Q: What does r2SCAN+rVV10 give for LaGeSe3(012) surface (P21/c)?
A: The specific surface energy is 0.6 J m⁻².

Task: estimate the DFT-r2SCAN result for HfZn8Si7Sb16(103) surface (I-4) (remark: may be polar).
Answer: specific surface energy 0.6 J m⁻²